formula  symmetry  case  theory  remark  result
Mo native oxide, modeled as a-MoO₃ with 4.1 OH/nm²  -  reaction Hf(NO3)4 → Hf(NO3)3* + NO3*, cell footprint 1.46 nm²  optB88-vdW//r2SCAN+rVV10  r2SCAN+rVV10 missed its lab check on barriers; a higher saddle may lie on the way; an unconfirmed saddle; one patch of a glass that a learned potential made  E_TS − E_IS, with the adsorbed state as initial state (IS) 1.47 eV; ΔE_TS (vs. separated reactants) 0.10 eV
CuAu-I ordered InGaAs₂  P4̄m2  substitutional Ir impurity at the Ga site, total magnetic moment 1 μB for q = +1 and 2 μB for q = 0  HISS  the spin is unsure; this method missed its lab check  transition level ε(+1/0) measured from the VBM 0.39 eV; transition level ε(+1/0) measured down from the CBM 0.56 eV